Calculated properties

We ran PBEsol on CuAu-ordered InAlAs2 (P-4m2) and found that its atomic volume is 25 A^3/atom.
We ran LDA on ordered Hf₀.₅Zr₀.₅SiSe₄ (Pmm2) (at 7.5 GPa) and found that its atomic volume is 20 A^3/atom.
When Ge₄Si₃ (R3m) (-3.6% biaxial strain in the (0001) plane) is calculated with PBEsol, the atomic volume is 20 A^3/atom.
We ran optB88-vdW on the titanium platinum selenide TiPtSe₄ (P3̄m1) and found that its near-Fermi-level density of states (DOS, window half-width ≈ 0.2 eV) is 0.278 states/eV per atom.
When tetragonal WSi2 (I4/mmm) (-2.4% biaxial strain in the (001) plane, other dimensions held) is calculated with MACE-MPA-0 (machine-learned potential), the lowest optical phonon frequency at Γ (imaginary shown as negative) is 275.1 cm^-1.
We ran r²SCAN on the Nb-Ta-Pt-Al compound Nb₃Ta₃PtAl (R3) (+1.5% biaxial strain in the (0001) plane) and found that its cell parameter a is 7.427 Å, its c-axis lattice parameter is 8.828 Å, its density ρ is 12.33 g cm⁻³, its mean nearest-neighbour (NN) spacing is 2.659 Å, its minimum first-shell distance around Pt is 2.869 Å and its longest Pt–X distance (X = first-shell neighbor) is 2.928 Å.
When PtAu (R-3m) is calculated with PBEsol, the bulk elastic modulus is 230 GPa.
When ordered Rb₀.₅K₀.₅Br₀.₅I₀.₅ (P4/mmm) (+2.4% biaxial strain in the (001) plane) is calculated with PBE+D3, the average electron effective mass is 0.37 m0.
When the titanium chromium phosphide TiCrP₄ (Pnnm) is calculated with PBE, the net magnetization is 0.0 μB/atom.
We ran LDA on CdSe₂Si (P6̄m2) (-3% uniaxial strain along [0001], other dimensions held) (remark: doubtful) and found that its near-Fermi-level density of states (DOS, window half-width ≈ 0.2 eV) is 0.329 states/eV per atom.
We ran revPBE+D3(BJ) on ordered GaSe₀.₅S₀.₅ (P3̄m1) and found that its polycrystalline shear modulus in the Voigt-Reuss-Hill approximation is 22.51 GPa, its E_VRH is 56.28 GPa, its elastic modulus C11 is 94.00 GPa, its elastic modulus C12 is 24.28 GPa and its elastic modulus C13 is 13.35 GPa.
When AsI₂PbSc (P6̄m2) is calculated with rVV10, the calculated minimum direct band gap is 0.842 eV.